Calculated properties

We ran r2SCAN on Sn3Ba4O10 (#139) and found that its rms displacement along one axis at 0 K (Ba) is 0.035 Å, its rms displacement along one axis at 0 K (Sn) is 0.028 Å and its rms displacement along one axis at 0 K (O) is 0.061 Å.

When BaFeSe2O8 (#2) is calculated with r2SCAN+U, the rms displacement along one axis at 0 K (Ba) is 0.042 Å, the rms displacement along one axis at 0 K (Fe) is 0.044 Å, the rms displacement along one axis at 0 K (Se) is 0.038 Å and the rms displacement along one axis at 0 K (O) is 0.064 Å.

When Sr5Br8Cl2 (#85) is calculated with r2SCAN+rVV10, the rms displacement along one axis at 0 K (Sr) is 0.047 Å, the rms displacement along one axis at 0 K (Br) is 0.051 Å and the rms displacement along one axis at 0 K (Cl) is 0.057 Å.

When Bi2BaO4 (#12) is calculated with r2SCAN+rVV10, the rms displacement along one axis at 0 K (Ba) is 0.039 Å, the rms displacement along one axis at 0 K (Bi) is 0.033 Å and the rms displacement along one axis at 0 K (O) is 0.065 Å.

When Y4GeO8 (#62) is calculated with r2SCAN, the rms displacement along one axis at 0 K (Y) is 0.035 Å, the rms displacement along one axis at 0 K (Ge) is 0.035 Å and the rms displacement along one axis at 0 K (O) is 0.056 Å.

We ran r2SCAN on β-Al3Y and found that its rms displacement along one axis at 0 K (Y) is 0.037 Å and its rms displacement along one axis at 0 K (Al) is 0.054 Å.

When Ga2Cu2SeS3 (#5) is calculated with r2SCAN, the rms displacement along one axis at 0 K (Cu) is 0.052 Å, the rms displacement along one axis at 0 K (Ga) is 0.043 Å, the rms displacement along one axis at 0 K (Se) is 0.041 Å and the rms displacement along one axis at 0 K (S) is 0.049 Å.

When GaSrSbO5 (#15) is calculated with r2SCAN, the rms displacement along one axis at 0 K (Sr) is 0.043 Å, the rms displacement along one axis at 0 K (Ga) is 0.036 Å, the rms displacement along one axis at 0 K (Sb) is 0.029 Å and the rms displacement along one axis at 0 K (O) is 0.056 Å.

We ran r2SCAN on Gd3SbO7 (Cmcm) and found that its rms displacement along one axis at 0 K (Gd) is 0.032 Å, its rms displacement along one axis at 0 K (Sb) is 0.028 Å and its rms displacement along one axis at 0 K (O) is 0.057 Å.

When Ni3W3C (#227) is calculated with r2SCAN, the rms displacement along one axis at 0 K (W) is 0.028 Å, the rms displacement along one axis at 0 K (Ni) is 0.037 Å and the rms displacement along one axis at 0 K (C) is 0.052 Å.

We ran r2SCAN+rVV10 on Ba4SeS3 (#10) and found that its rms displacement along one axis at 0 K (Ba) is 0.039 Å, its rms displacement along one axis at 0 K (Se) is 0.046 Å and its rms displacement along one axis at 0 K (S) is 0.057 Å.

We ran r2SCAN on Na2Cu(OH)4 (Pna21) and found that its rms displacement along one axis at 0 K (Na) is 0.066 Å, its rms displacement along one axis at 0 K (Cu) is 0.045 Å, its rms displacement along one axis at 0 K (O) is 0.068 Å and its rms displacement along one axis at 0 K (H) is 0.141 Å.

We ran r2SCAN+rVV10 on Ca2AsI (#166) and found that its rms displacement along one axis at 0 K (Ca) is 0.054 Å, its rms displacement along one axis at 0 K (As) is 0.044 Å and its rms displacement along one axis at 0 K (I) is 0.046 Å.

We ran r2SCAN on VLa2LiO6 (#2) and found that its rms displacement along one axis at 0 K (Li) is 0.081 Å, its rms displacement along one axis at 0 K (La) is 0.033 Å, its rms displacement along one axis at 0 K (V) is 0.039 Å and its rms displacement along one axis at 0 K (O) is 0.060 Å.

When GaCoHf (#189) is calculated with r2SCAN, the rms displacement along one axis at 0 K (Hf) is 0.030 Å, the rms displacement along one axis at 0 K (Co) is 0.040 Å and the rms displacement along one axis at 0 K (Ga) is 0.039 Å.

We ran r2SCAN+rVV10 on NaCsS (#129) and found that its rms displacement along one axis at 0 K (Cs) is 0.049 Å, its rms displacement along one axis at 0 K (Na) is 0.069 Å and its rms displacement along one axis at 0 K (S) is 0.060 Å.

We ran r2SCAN on Sn3AgZr5 (#193) and found that its rms displacement along one axis at 0 K (Zr) is 0.039 Å, its rms displacement along one axis at 0 K (Ag) is 0.047 Å and its rms displacement along one axis at 0 K (Sn) is 0.036 Å.

When B2 TcTi is calculated with r2SCAN, the rms displacement along one axis at 0 K (Ti) is 0.041 Å and the rms displacement along one axis at 0 K (Tc) is 0.033 Å.

We ran r2SCAN+U on NiSiO3 (#15) and found that its rms displacement along one axis at 0 K (Ni) is 0.040 Å, its rms displacement along one axis at 0 K (Si) is 0.040 Å and its rms displacement along one axis at 0 K (O) is 0.055 Å.

We ran r2SCAN on Ta5Ge3 (I4/mcm) and found that its rms displacement along one axis at 0 K (Ta) is 0.028 Å and its rms displacement along one axis at 0 K (Ge) is 0.036 Å.

We ran r2SCAN on CuSnF6 (C2/c) and found that its rms displacement along one axis at 0 K (Cu) is 0.044 Å, its rms displacement along one axis at 0 K (Sn) is 0.035 Å and its rms displacement along one axis at 0 K (F) is 0.065 Å.

We ran r2SCAN on TiAg2SrF8 (#10) and found that its rms displacement along one axis at 0 K (Ag) is 0.051 Å, its rms displacement along one axis at 0 K (Sr) is 0.048 Å, its rms displacement along one axis at 0 K (Ti) is 0.044 Å and its rms displacement along one axis at 0 K (F) is 0.071 Å.

When Cr3AlMg2S8 (#166) is calculated with r2SCAN, the rms displacement along one axis at 0 K (Mg) is 0.056 Å, the rms displacement along one axis at 0 K (Al) is 0.052 Å, the rms displacement along one axis at 0 K (Cr) is 0.041 Å and the rms displacement along one axis at 0 K (S) is 0.049 Å.

We ran r2SCAN on Al2Sr3Si2 (#71) and found that its rms displacement along one axis at 0 K (Sr) is 0.045 Å, its rms displacement along one axis at 0 K (Al) is 0.056 Å and its rms displacement along one axis at 0 K (Si) is 0.057 Å.

When Mn2YGe2 (#139) is calculated with r2SCAN, the rms displacement along one axis at 0 K (Y) is 0.041 Å, the rms displacement along one axis at 0 K (Mn) is 0.044 Å and the rms displacement along one axis at 0 K (Ge) is 0.041 Å.

When K2PtC6N6 (#162) is calculated with r2SCAN, the rms displacement along one axis at 0 K (K) is 0.070 Å, the rms displacement along one axis at 0 K (Pt) is 0.041 Å, the rms displacement along one axis at 0 K (C) is 0.072 Å and the rms displacement along one axis at 0 K (N) is 0.091 Å.

When GaCu2TbSr2O7 (#46) is calculated with r2SCAN, the rms displacement along one axis at 0 K (Sr) is 0.041 Å, the rms displacement along one axis at 0 K (Tb) is 0.031 Å, the rms displacement along one axis at 0 K (Cu) is 0.039 Å, the rms displacement along one axis at 0 K (Ga) is 0.038 Å and the rms displacement along one axis at 0 K (O) is 0.059 Å.

We ran r2SCAN+U on Fe3MnO5 (#63) and found that its rms displacement along one axis at 0 K (Mn) is 0.046 Å, its rms displacement along one axis at 0 K (Fe) is 0.040 Å and its rms displacement along one axis at 0 K (O) is 0.055 Å.

When ZnGeO3 (Pnma) is calculated with r2SCAN, the rms displacement along one axis at 0 K (Zn) is 0.042 Å, the rms displacement along one axis at 0 K (Ge) is 0.032 Å and the rms displacement along one axis at 0 K (O) is 0.053 Å.

We ran r2SCAN on novgorodovaite (Ca2(C2O4)Cl2·2H2O) and found that its rms displacement along one axis at 0 K (Ca) is 0.050 Å, its rms displacement along one axis at 0 K (H) is 0.143 Å, its rms displacement along one axis at 0 K (C) is 0.054 Å, its rms displacement along one axis at 0 K (O) is 0.064 Å and its rms displacement along one axis at 0 K (Cl) is 0.059 Å.

We ran r2SCAN+U on Co2Sr3O5Cl2 (#44) and found that its rms displacement along one axis at 0 K (Sr) is 0.042 Å, its rms displacement along one axis at 0 K (Co) is 0.040 Å, its rms displacement along one axis at 0 K (O) is 0.061 Å and its rms displacement along one axis at 0 K (Cl) is 0.056 Å.

When LiAsF6·3H2O (#186) is calculated with r2SCAN+rVV10, the rms displacement along one axis at 0 K (Li) is 0.091 Å, the rms displacement along one axis at 0 K (H) is 0.178 Å, the rms displacement along one axis at 0 K (As) is 0.046 Å, the rms displacement along one axis at 0 K (O) is 0.076 Å and the rms displacement along one axis at 0 K (F) is 0.075 Å.